1. amorphous InGaZnO4, O atom (neighbours Ga at 1.83 Å (which has 4 O), Zn at 1.98 Å (5 O), In at 2.04 Å (5 O)), quenched sample no. 3, free of defects, convolved with a 1 eV broadening function, energies calibrated on the observed peak of ZnO: LAK with a full core hole on r2SCAN geometries (remark: such values missed their lab check; a learned potential made the glass) oxygen K-edge XAS onset (0.25 Mb cross-section threshold) 531.64 eV, O K-edge XAS centroid (528–548 eV) 538.45 eV, O K-edge XAS peak position (1st of 5 peaks) 535.0 eV, E_peak (O K-edge XAS, 2nd of 5 peaks) 538.2 eV, O K-edge XAS peak energy E_peak (3rd of 5) 541.3 eV, O K-edge XAS peak position (4th of 5 peaks) 544.2 eV